DFT results

According to r2SCAN, Fe5BrO8 in Pm (close pair) has a shortest Br–Br distance of 2.960 angstrom. According to r2SCAN, Bi₂Si₃O₈Br in P1 (two solute atoms far from each other) has a shortest Br–Br distance of 5.141 angstrom. At the r2SCAN level, Ba₁₀Sr₅O₁₃Br₂ in C2/m (dopants close together) shows a shortest Br–Br distance of 3.520 angstrom. According to r2SCAN, ZrSn₃S₅BrTe₂ in P1 (mid pair) has a shortest Br–Br distance of 6.419 angstrom. According to r2SCAN, Pb4O7Br in P1 (middle pair) has a shortest Br–Br distance of 3.325 angstrom.